Simulation summary

polar orthorhombic (Pca21) ZrO₂ with La on 6.25% of the cation sites and Ta on 6.25% of the cation sites, zero pressure, one Zr₂₈La₂Ta₂O₆₄ SQS by DFT-HSE06 → average clamped static dielectric constant 26.9, static dielectric constant for E ∥ a (long axis), clamped cell 22.2, static dielectric constant along b at fixed strain 29.4, ε_33^S (static, polar axis c) 28.9
monoclinic (P21/c) HfO2 with Al on 6.25% of the cation sites, compensating vacancies on 1.56% of the O sites and uncompensated vacancies on 3.12% of the O sites, stress-free, one quasi-random Hf30Al2O61 cell by r2SCAN+rVV10 (remark: not checked against measurements) → average clamped static dielectric constant 17.0, mean optical dielectric constant 4.79, lowest principal low-frequency permittivity at constant strain, electronic plus ionic 14.2, intermediate principal static dielectric constant at constant strain 17.5, maximum principal value of the clamped static dielectric tensor (constant strain) 19.3
P42/nmc HfO₂ containing 12.5 cation% Ta and compensating cation vacancies on 3.12% of the cation sites, zero pressure, one Hf₂₇Ta₄O₆₄ SQS by DFT (LDA) (remark: the same calculation in r2SCAN+rVV10 missed its lab check; the tetragonal cell is distorted, and is tetragonal only on average; linear only in small fields) → average clamped static dielectric constant 34.7, lowest principal low-frequency permittivity at constant strain, electronic plus ionic 22.1, intermediate principal static dielectric constant at constant strain 37.3, maximum principal value of the clamped static dielectric tensor (constant strain) 44.8
ZrO₂:Ga (Pca2₁, 6.25% cation-site substitution, 1.56% of O sites vacant for charge balance), (111) thin film under 0% biaxial strain, one quasirandom Zr₃₀Ga₂O₆₃ supercell by r2SCAN+rVV10 (remark: not checked against measurements) → average clamped static dielectric constant 28.2, through-thickness static dielectric constant at fixed strain 29.8, mean optical dielectric constant 4.98, static dielectric constant for E ∥ a (long axis), clamped cell 21.2, static dielectric constant along b at fixed strain 27.7, ε_33^S (static, polar axis c) 35.6
tetragonal (P42/nmc) ZrO₂:La,F with La at a cation-site fraction of 12.5% and F at an anion-site fraction of 6.25%, zero pressure, one Zr₂₈La₄O₆₀F₄ SQS by DFT-r2SCAN (remark: the same calculation in r2SCAN+rVV10 missed its lab check; the tetragonal cell is distorted, and is tetragonal only on average) → average clamped static dielectric constant 38.9, lowest principal low-frequency permittivity at constant strain, electronic plus ionic 22.4, intermediate principal static dielectric constant at constant strain 44.7, maximum principal value of the clamped static dielectric tensor (constant strain) 49.5
monoclinic P21/c HfO₂ with 9.38% cation-site Ba doping and 4.69% of O sites vacant for charge compensation, zero pressure, one Hf₂₉Ba₃O₆₁ SQS by DFT (LDA) → average clamped static dielectric constant 18.3, lowest principal low-frequency permittivity at constant strain, electronic plus ionic 15.4, intermediate principal static dielectric constant at constant strain 19.3, maximum principal value of the clamped static dielectric tensor (constant strain) 20.2
polar orthorhombic (Pca21) Hf0.5Zr0.5O2 with La on 6.25% of the cation sites and compensating vacancies on 1.56% of the O sites, (001) film at +1% biaxial strain, one quasi-random Hf15Zr15La2O63 cell by DFT-r2SCAN (remark: not checked against measurements) → average clamped static dielectric constant 25.9, through-thickness static dielectric constant at fixed strain 27.4, mean optical dielectric constant 4.82, static dielectric constant for E ∥ a (long axis), clamped cell 22.5, static dielectric constant along b at fixed strain 28.0, ε_33^S (static, polar axis c) 27.4
ferroelectric orthorhombic (Pca2_1) ZrO₂ with 1.56% uncompensated oxygen vacancies (per O site), (001) epilayer, biaxial strain ε_∥ = 0%, cell contents Zr₃₂O₆₃ by DFT-r2SCAN (remark: not checked against measurements) → average clamped static dielectric constant 25.8, through-thickness static dielectric constant at fixed strain 27.6, mean optical dielectric constant 5.25, static dielectric constant for E ∥ a (long axis), clamped cell 22.0, static dielectric constant along b at fixed strain 27.8, ε_33^S (static, polar axis c) 27.6
polar orthorhombic (Pca21) HfO₂ with Al on 6.25% of the cation sites and Nb on 6.25% of the cation sites, (001) thin film under 0% biaxial strain, one quasirandom Hf₂₈Al₂Nb₂O₆₄ supercell by DFT-r2SCAN (remark: not checked against measurements) → average clamped static dielectric constant 23.2, through-thickness static dielectric constant at fixed strain 24.8, mean optical dielectric constant 4.74, static dielectric constant for E ∥ a (long axis), clamped cell 19.3, static dielectric constant along b at fixed strain 25.5, ε_33^S (static, polar axis c) 24.8
anatase-phase TiO₂ in which 1 Gd and 1 Ta replace Ti atoms in a cell of 8 formula units, most stable of the configurations tested, unstressed P1 structure, axes as in ideal anatase with a ≤ b, single-domain constant-strain values at 0 K by DFT (LDA) (remark: the same calculation in r2SCAN+rVV10 missed its lab check; the cell is polar, so this may be a frozen ferroelectric's response) → mean static dielectric constant ε_0 53.0, static dielectric constant along a 45.5, static relative permittivity along the b axis 91.3, c-axis static dielectric constant 22.1
tetragonal (P42/nmc) ZrO2 with Mg on 3.12% of the cation sites and compensating vacancies on 1.56% of the O sites, clamped to the polar phase's (001) plane at -3% biaxial strain, in its own lowest orientation, one quasi-random Zr31MgO63 cell by DFT (LDA) (remark: the same calculation in r2SCAN+rVV10 missed its lab check) → average clamped static dielectric constant 32.9, static ε_r normal to the film (constant strain, C_4 axis along the film normal) 20.5, lowest principal low-frequency permittivity at constant strain, electronic plus ionic 20.5, intermediate principal static dielectric constant at constant strain 36.6, maximum principal value of the clamped static dielectric tensor (constant strain) 41.7
monoclinic P21/c Hf₀.₅Zr₀.₅O₂ with 18.8% cation-site Yb doping and 4.69% of O sites vacant for charge compensation, zero pressure, one Hf₁₃Zr₁₃Yb₆O₆₁ SQS by DFT-PBEsol → average clamped static dielectric constant 18.6, lowest principal low-frequency permittivity at constant strain, electronic plus ionic 16.5, intermediate principal static dielectric constant at constant strain 18.8, maximum principal value of the clamped static dielectric tensor (constant strain) 20.4
Mo:Hf₀.₅Zr₀.₅O₂, monoclinic P21/c, with Mo on 12.5% and compensating vacancies on 6.25% of the cation sites, zero pressure, one Zr₁₄Hf₁₂Mo₄O₆₄ SQS by DFT (LDA) → average clamped static dielectric constant 20.3, lowest principal low-frequency permittivity at constant strain, electronic plus ionic 16.7, intermediate principal static dielectric constant at constant strain 22.0, maximum principal value of the clamped static dielectric tensor (constant strain) 22.4
monoclinic P21/c ZrO₂ with 6.25% cation-site Mn doping and 3.12% of O sites vacant for charge compensation, zero pressure, one Zr₃₀Mn₂O₆₂ SQS by r2SCAN+rVV10 → average clamped static dielectric constant 19.3, lowest principal low-frequency permittivity at constant strain, electronic plus ionic 16.2, intermediate principal static dielectric constant at constant strain 20.2, maximum principal value of the clamped static dielectric tensor (constant strain) 21.4
polar orthorhombic (Pca21) HfO₂ with Si on 3.12% of the cation sites and Ti on 3.12% of the cation sites, zero pressure, one Hf₃₀SiTiO₆₄ SQS by DFT-r2SCAN → average clamped static dielectric constant 24.2, static dielectric constant for E ∥ a (long axis), clamped cell 19.9, static dielectric constant along b at fixed strain 26.5, ε_33^S (static, polar axis c) 26.1
rutile TiO₂ with 2 In_Ti and 1 V_O per 8-f.u. cell, most stable configuration found, fully relaxed cell, orthorhombic Imm2, parent rutile axes with a ≤ b, monodomain, constant strain, T = 0 K by r2SCAN+rVV10 with PBEsol's Born charges and ε∞ (remark: this method missed its lab check; undoped rutile TiO2 comes out much too soft) → mean static dielectric constant ε_0 34.0, static dielectric constant along a 34.6, static relative permittivity along the b axis 34.6, c-axis static dielectric constant 32.8
ZrO₂:Sr (Pca2₁, 6.25% cation-site substitution, 3.12% of O sites vacant for charge balance), (001) thin film under 0% biaxial strain, one quasirandom Zr₃₀Sr₂O₆₂ supercell by DFT (LDA) (remark: not checked against measurements) → average clamped static dielectric constant 25.2, through-thickness static dielectric constant at fixed strain 28.3, mean optical dielectric constant 5.35, static dielectric constant for E ∥ a (long axis), clamped cell 21.7, static dielectric constant along b at fixed strain 25.5, ε_33^S (static, polar axis c) 28.3
m-Hf₀.₅Zr₀.₅O₂ (P21/c), Hf₁₆Zr₁₆O₆₄ SQS supercell, one configuration, matched to the polar phase's (011) plane at -3% biaxial strain, own lowest-energy orientation by r2SCAN+rVV10 (remark: not checked against measurements) → average clamped static dielectric constant 19.5, static permittivity normal to the film (at fixed strain, with its long axis at about 45° to the film's normal, its twofold axis in the film's plane and the normal within its acute angle) 17.9, mean optical dielectric constant 4.70, lowest principal low-frequency permittivity at constant strain, electronic plus ionic 15.7, intermediate principal static dielectric constant at constant strain 19.5, maximum principal value of the clamped static dielectric tensor (constant strain) 23.3
polar orthorhombic (Pca21) ZrO2 with Al on 12.5% of the cation sites and Ta on 12.5% of the cation sites, stress-free, one quasi-random Zr24Al4Ta4O64 cell by DFT (LDA) → average clamped static dielectric constant 26.3, static dielectric constant for E ∥ a (long axis), clamped cell 20.6, static dielectric constant along b at fixed strain 28.4, ε_33^S (static, polar axis c) 29.9
polar orthorhombic ZrO₂ doped with 3.12% Ca (cation-site basis) with both compensating (1.56%) and uncompensated (3.12%) vacancies on the O sites, zero pressure, one Zr₃₁CaO₆₁ SQS by DFT-HSE06 (remark: not checked against measurements) → average clamped static dielectric constant 25.5, mean optical dielectric constant 4.97, static dielectric constant for E ∥ a (long axis), clamped cell 21.2, static dielectric constant along b at fixed strain 26.2, ε_33^S (static, polar axis c) 29.2
monoclinic ZrO₂ (P21/c) missing 3.12% of its O atoms, with the resulting vacancies uncompensated, epitaxially constrained to the polar phase's -2% biaxially strained (001) plane, in its own most stable orientation, Zr₃₂O₆₂ cell by DFT-r2SCAN (remark: not checked against measurements) → average clamped static dielectric constant 19.5, static permittivity normal to the film at fixed strain, with its long axis along the film's normal and its twofold axis in the film's plane 16.3, mean optical dielectric constant 5.47, lowest principal low-frequency permittivity at constant strain, electronic plus ionic 16.2, intermediate principal static dielectric constant at constant strain 20.7, maximum principal value of the clamped static dielectric tensor (constant strain) 21.6
polar orthorhombic HfO₂ with Ce substituting for 6.25% of the cations, (111) thin film under +2% biaxial strain, one quasirandom Hf₃₀Ce₂O₆₄ supercell by DFT (LDA) (remark: not checked against measurements) → average clamped static dielectric constant 24.5, through-thickness static dielectric constant at fixed strain 23.0, mean optical dielectric constant 5.33, static dielectric constant for E ∥ a (long axis), clamped cell 21.3, static dielectric constant along b at fixed strain 27.1, ε_33^S (static, polar axis c) 25.1
6.25 cat.% Al-doped monoclinic (P21/c) HfO₂ with charge-compensating vacancies on 1.56% of the oxygen sites and the dopants filling consecutive cation planes perpendicular to the c axis of the polar phase, relaxed lattice, Hf₃₀Al₂O₆₃ simulation cell by r2SCAN+rVV10 → average clamped static dielectric constant 17.6, lowest principal low-frequency permittivity at constant strain, electronic plus ionic 14.9, intermediate principal static dielectric constant at constant strain 18.3, maximum principal value of the clamped static dielectric tensor (constant strain) 19.6
anatase-phase TiO₂ in which 2 Al and 2 Ta replace Ti atoms in a cell of 8 formula units, most stable of the configurations tested, unstressed C222 structure, axes as in ideal anatase with a ≤ b, single-domain constant-strain values at 0 K by DFT-PBEsol (remark: the same calculation in r2SCAN+rVV10 missed its lab check) → mean static dielectric constant ε_0 28.8, static dielectric constant along a 33.2, static relative permittivity along the b axis 33.2, c-axis static dielectric constant 20.1